Calculated properties

crystal, space group, system, theory, remark, result
amorphous In2O3, -, "O atom (neighbours In at 2.11 Å (which has 5 O), In at 2.14 Å (5 O), In at 2.33 Å (6 O), In at 2.39 Å (6 O); 2.53 Å from the defect) at an O vacancy (charge +2; the missing O was bonded to 3 In; nearest metals In at 2.3 Å, In at 2.3 Å, In at 2.6 Å, In at 3.0 Å and In at 3.5 Å), 1 eV broadening, energy scale calibrated to ZnO's measured peak", LAK with a full core hole on r²SCAN geometries, not checked against measurements; a learned potential made the glass; includes a lasting rearrangement of the glass, "cross section at the 1st of 3 maxima in the O K-edge NEXAFS spectrum 0.85 Mb; O K-edge absorption cross section at the 2nd of 3 peaks 0.72 Mb; σ_peak (O K-edge XAS, peak 3 of 3) 0.52 Mb"
pentatitanium trisilicide, P6₃/mcm, "C at an interstitial site, most stable site, C next to 6 Ti", r²SCAN, -, net Bader charge of carbon -1.95 e; V_Bader(C) 13.3 Å^3
4H-silicon carbide, -, "defect pair of substitutional F on the C site and substitutional Sc on the Si site, 4H polytype, charge -1, spin 1/2, on the hexagonal site of Si and the quasi-cubic site of C, about Cs symmetry, nucleus: C with 4 Si at 1.88 to 1.89 Å, 6.36 Å from the atom with the most spin, mean of 2 alike", r²SCAN on HSE06 geometries, in a test radical the isotropic part was over 25% off the all-electron value, ¹³C Fermi contact term a 14.4 MHz; ¹³C anisotropic hyperfine parameter b (A∥ = a + 2b) 0.90 MHz
Ta-doped Zn₂SnO₄ (P₄₁₂₂) with 6.25% of the Sn sites substituted (7.7×10²⁰ cm⁻³), -, "periodic array of neutral dopants, at the undoped r2SCAN lattice, no spin-orbit coupling", r²SCAN, not checked against measurements, "Fermi level position above the CBM (pristine host, same electron density, compensating jellium) 0.969 eV"
Si dangling bond (backed by two O and one Si) with added CH3 near the interface of SiO2 on Si(110), -, 1.4 Å into the amorphous SiO2 from interface 1, HISS, one site in one model; shallow levels aren't counted; a lower structure may be missing, single stable charge state over the full range of EF in the Si gap 0.00 e
atomic H on acac-precovered Mo(110) (1.7 acac/nm²), -, "1.75 nm² cell, acac: acetylacetonate", RPBE//rev-vdW-DF2, the same calculation in rev-vdW-DF2 missed its lab check on clean surfaces; the search may have missed a lower arrangement of the layer; the clean surface's cell may differ in width, adsorption energy penalty vs. the clean surface (positive = weaker binding) -0.10 eV
gaseous InCl3(OMe2), -, name: trichloro(dimethyl ether)indium, binary-encounter-Bethe (BEB) theory on G0W0 levels//ωB97X-D3(BJ), not checked against measurements, 100 eV total electron ionisation (EI) cross-section 21.0 Å²; 200 eV total electron ionisation (EI) cross-section 16.8 Å²; 500 eV total electron ionisation (EI) cross-section 10.0 Å²; 1000 eV total electron ionisation (EI) cross-section 6.12 Å²
a-In–Ga–Zn–O with cation ratio In:Ga:Zn = 5:1:3, -, "In atom (bonded to 6 O at 2.15 to 2.26 Å), defect-free, quenched sample 6", LAK on r²SCAN geometries, "such values missed their lab check, which had only other elements; a learned potential made the glass; the sign means little, as η is near 1", ¹¹⁵In quadrupolar coupling constant C_Q -113 MHz
monoclinic hafnia, -, "defect pair of substitutional W on the Hf site and H at an interstitial site, net spin 2 μB at charge +1 and 1 μB at charge 0, in a metastable form at charge +1", HISS, one vibration describes it poorly; such values missed their lab check, "electron–phonon coupling strength (Huang–Rhys factor) in charge state +1, from the geometry of charge state 0 33; effective phonon energy ħΩ in charge state +1, along the +1/0 configuration coordinate 107 meV; electron–phonon coupling strength (Huang–Rhys factor) in charge state 0, from the geometry of charge state +1 27; effective phonon energy ħΩ in charge state 0, along the +1/0 configuration coordinate 91 meV"
tantalum disilicide, P6₂22, "Pd diffusing by the vacancy mechanism, on Ta's site, paired with a vacancy of Ta", RPBE on r²SCAN geometries, not checked against measurements, binding energy of the solute–vacancy pair (positive values mean binding) 0.13 eV
the gas-phase protolysis GeH2I2 + HI → GeHI3 + H2, -, -, ωB97X-D3(BJ), -, "ΔrS(298 K, 1 bar) -32.8 J/(mol K); zero-point energy difference (products minus reactants) -6.6 kJ mol⁻¹"
a 5-atom Zn cluster on bare RuAl(110), -, lowest heaped or upright form, PBEsol, -, "minimum intra-cluster Zn-Zn bond length 2.48 Å; shortest bond length to surface Al 2.45 Å; sum of the Bader charges of the cluster atoms -0.01 e; cluster-projected net spin moment, Hirshfeld scheme 0.0 μ_B; E_adh (vs. isolated cluster at its as-adsorbed geometry, positive if bound) 7.64 eV"